First-principles data

Si- and Sn-codoped o-HfO2 (Pca2₁), Si at 3.12% and Sn at 3.12% of the cation sublattice (σ = 0, Hf30SiSnO64 SQS (one configuration), monodomain, direction 1 = longest axis, direction 3 = +P defined from the fluorite structure) was studied in r2SCAN meta-GGA (remark: not checked against measurements), where its d33 equals -2.7 pm/V, its d31 equals -8.8 pm/V, its d32 equals -1.3 pm/V, its d15 equals -9.2 pm/V, its d24 equals 9.5 pm/V and its substrate-clamped piezoelectric response d33,f along c equals -4.60 pm/V.
Within r²SCAN+rVV10, In- and Ta-codoped o-ZrO2 (Pca2₁), In at 12.5% and Ta at 12.5% of the cation sublattice (σ = 0, Zr24In4Ta4O64 SQS (one configuration), monodomain, direction 1 = longest axis, direction 3 = +P defined from the fluorite structure) (remark: not checked against measurements) is found to have a d33 of -2.9 pm/V, a d31 of -5.9 pm/V, a d32 of -2.2 pm/V, a d15 of -4.3 pm/V, a d24 of 7.9 pm/V and a substrate-clamped piezoelectric response d33,f along c of -5.11 pm/V.
Within r²SCAN+rVV10, wurtzite Al0.67Sc0.33N with Be on 6.25% of the cation sites and compensating vacancies on 2.08% of the N sites (single-domain, fully relaxed Al29Sc16Be3N47 supercell, one special quasi-random structure) (remark: this method missed its lab check) is found to have a d33 of 22.6 pm/V, a d31 of -8.1 pm/V, a d15 of -2.9 pm/V and a substrate-clamped piezoelectric response d33,f along c of 13.05 pm/V.
Within r²SCAN+rVV10, Hf0.5Zr0.5O2:C (Pca2₁, C on 12.5% of cation sites) (σ = 0, Hf14Zr14C4O64 SQS (one configuration), monodomain, direction 1 = longest axis, direction 3 = +P defined from the fluorite structure) (remark: not checked against measurements; uncertain, as one strain is very soft; functionals disagree widely) is found to have a d33 of -0.5 pm/V.
Within HSE06 hybrid DFT, wurtzite GaN co-doped with Zn (16.7% of cation sites) and Ge (16.7% of cation sites) (single-domain, fully relaxed Ga32Zn8Ge8N48 supercell, one special quasi-random structure) (remark: the same calculation in r2SCAN+rVV10 missed its lab check) is found to have a d33 of 2.5 pm/V, a d31 of -1.3 pm/V, a d15 of -2.9 pm/V and a substrate-clamped piezoelectric response d33,f along c of 1.80 pm/V.
Within r2SCAN meta-GGA, ZrO2 (polar orthorhombic Pca2₁) doped with Pr on 6.25% of the cation sublattice and charge-balanced by vacancies on 1.56% of O sites (σ = 0, Zr30Pr2O63 SQS (one configuration), monodomain, direction 1 = longest axis, direction 3 = +P defined from the fluorite structure) (remark: not checked against measurements) is found to have a d33 of -2.2 pm/V, a d31 of -3.7 pm/V, a d32 of -3.3 pm/V, a d15 of -4.7 pm/V, a d24 of 8.6 pm/V and a substrate-clamped piezoelectric response d33,f along c of -4.37 pm/V.
Within HSE06 hybrid DFT, ZrO2 (polar orthorhombic Pca2₁) doped with Gd on 6.25% of the cation sublattice and charge-balanced by vacancies on 1.56% of O sites (σ = 0, Zr30Gd2O63 SQS (one configuration), monodomain, direction 1 = longest axis, direction 3 = +P defined from the fluorite structure) (remark: not checked against measurements) is found to have a d33 of -0.7 pm/V, a d31 of -1.9 pm/V, a d32 of -2.9 pm/V, a d15 of -1.4 pm/V, a d24 of 9.9 pm/V and a substrate-clamped piezoelectric response d33,f along c of -2.21 pm/V.
polar orthorhombic (Pca21) Hf0.5Zr0.5O2 with Ca on 6.25% of the cation sites and compensating vacancies on 3.12% of the O sites (stress-free, one quasi-random Hf15Zr15Ca2O62 cell, single domain, axis 1 the long one and 3 along the polarization as counted from fluorite) was studied in r²SCAN+rVV10 (remark: not checked against measurements), where its d33 equals -1.9 pm/V, its d31 equals -0.5 pm/V, its d32 equals -3.4 pm/V, its d15 equals -1.8 pm/V, its d24 equals 7.1 pm/V and its substrate-clamped piezoelectric response d33,f along c equals -3.22 pm/V.
polar orthorhombic (Pca21) ZrO2 with N on 1.56% of the anion sites and F on 1.56% of the anion sites (zero external stress, Zr32O62NF periodic cell, one domain, index 1 for the long axis and 3 for the polar axis, pointing along P relative to fluorite) was studied in r2SCAN meta-GGA (remark: not checked against measurements), where its d33 equals -1.5 pm/V, its d31 equals -3.7 pm/V, its d32 equals -2.9 pm/V, its d15 equals -3.7 pm/V, its d24 equals 8.3 pm/V and its substrate-clamped piezoelectric response d33,f along c equals -3.46 pm/V.
Within r²SCAN+rVV10, Mg- and Nb-codoped o-ZrO2 (Pca2₁), Mg at 3.12% and Nb at 6.25% of the cation sublattice (σ = 0, Zr29Nb2MgO64 SQS (one configuration), monodomain, direction 1 = longest axis, direction 3 = +P defined from the fluorite structure) (remark: not checked against measurements) is found to have a d33 of -2.7 pm/V, a d31 of -3.6 pm/V, a d32 of -3.2 pm/V, a d15 of -3.4 pm/V, a d24 of 9.0 pm/V and a substrate-clamped piezoelectric response d33,f along c of -4.65 pm/V.
Within HSE06 hybrid DFT, Sr- and W-codoped o-ZrO2 (Pca2₁), Sr at 3.12% and W at 3.12% of the cation sublattice (σ = 0, Zr30SrWO64 SQS (one configuration), monodomain, direction 1 = longest axis, direction 3 = +P defined from the fluorite structure) (remark: not checked against measurements) is found to have a d33 of -2.5 pm/V, a d31 of -11.1 pm/V, a d32 of -2.1 pm/V, a d15 of -7.1 pm/V, a d24 of 7.3 pm/V and a substrate-clamped piezoelectric response d33,f along c of -5.21 pm/V.
polar orthorhombic (Pca21) HfO2 with Sn on 6.25% of the cation sites (stress-free, one quasi-random Hf30Sn2O64 cell, single domain, axis 1 the long one and 3 along the polarization as counted from fluorite) was studied in r²SCAN+rVV10 (remark: not checked against measurements), where its d33 equals -2.5 pm/V, its d31 equals -3.9 pm/V, its d32 equals -1.6 pm/V, its d15 equals -3.4 pm/V, its d24 equals 5.6 pm/V and its substrate-clamped piezoelectric response d33,f along c equals -4.01 pm/V.
polar orthorhombic (Pca21) ZrO2 with In on 12.5% of the cation sites and compensating vacancies on 3.12% of the O sites (stress-free, one quasi-random Zr28In4O62 cell, single domain, axis 1 the long one and 3 along the polarization as counted from fluorite) was studied in HSE06 hybrid DFT (remark: not checked against measurements), where its d33 equals -1.9 pm/V, its d31 equals -4.7 pm/V, its d32 equals -2.4 pm/V, its d15 equals -4.5 pm/V, its d24 equals 8.1 pm/V and its substrate-clamped piezoelectric response d33,f along c equals -3.76 pm/V.
Al–Ge co-doped polar o-phase ZrO2 (Pca2_1) with Al on 6.25% and Ge on 3.12% of cation sites, compensated by vacancies on 1.56% of O sites (σ = 0, Zr29Al2GeO63 SQS (one configuration), monodomain, direction 1 = longest axis, direction 3 = +P defined from the fluorite structure) was studied in DFT-LDA (remark: not checked against measurements; the polar phase is strongly distorted), where its d33 equals -3.0 pm/V, its d31 equals -0.1 pm/V, its d32 equals -6.4 pm/V, its d15 equals -4.5 pm/V, its d24 equals 16.6 pm/V and its substrate-clamped piezoelectric response d33,f along c equals -5.33 pm/V.
wurtzite Al0.67Sc0.33N with Ti on 6.25% of the cation sites and compensating vacancies on 2.08% of the cation sites (stress-free, one quasi-random Al28Sc16Ti3N48 cell, single domain) was studied in DFT (PBEsol) (remark: the same calculation in r2SCAN+rVV10 missed its lab check), where its d33 equals 65.2 pm/V, its d31 equals -21.5 pm/V, its d15 equals -1.2 pm/V and its substrate-clamped piezoelectric response d33,f along c equals 24.68 pm/V.
Within DFT (PBEsol), polar orthorhombic (Pca21) HfO2 with Y on 3.12% of the cation sites, Sc on 3.12% of the cation sites and compensating vacancies on 1.56% of the O sites (stress-free, one quasi-random Hf30YScO63 cell, single domain, axis 1 the long one and 3 along the polarization as counted from fluorite) (remark: not checked against measurements) is found to have a d33 of -1.9 pm/V, a d31 of -2.3 pm/V, a d32 of -1.8 pm/V, a d15 of -2.3 pm/V, a d24 of 7.8 pm/V and a substrate-clamped piezoelectric response d33,f along c of -3.18 pm/V.